Calculated properties

rhombohedral GaAlP2 (space group R3m), (11-20) face; r2SCAN; surface energy 0.98 J/m²
orthorhombic Na5WSbSe8 (space group Pnc2); PET-MAD corrected by r2SCAN+rVV10, by classical dynamics; activation energy of Na's diffusion with 2% of its sites empty, in dynamics under a potential corrected by DFT 0.15 eV; log10 of Na's tracer diffusion coefficient (or its upper limit) at 600 K with 2% of its sites empty, in dynamics under a potential corrected by DFT -4.94 cm²/s; log ionic conductivity of Na (or its upper limit) at 600 K with 2% of its sites empty -0.14 log₁₀ of S/cm
orthorhombic Gd2IrO6 (space group P2_12_12_1); r2SCAN; volume 13.4 Å³ per atom
orthorhombic In2GaAs3 (space group Imm2); r2SCAN; net magnetic moment 0.00 μB per atom